tetragonal HfNbC₂ (space group P4/mmm) was studied in DFT-PBE, where its volume equals 12 Å³/atom.
Within MACE-MPA-0 (machine-learned potential), rhombohedral Nb₃Mo₃Co₇ (space group R3m) (uniaxial strain ∥ [0001]: +1%) is found to have a volume of 13 Å³/atom.
Within DFT-PBEsol, tetragonal CaGe₂ (space group I4/mmm) is found to have a volume of 21 Å³/atom.
LaRu2Ge2 (space group I4/mmm) was studied in PET-OMat-S (machine-learned potential), where its volume equals 19 Å³/atom.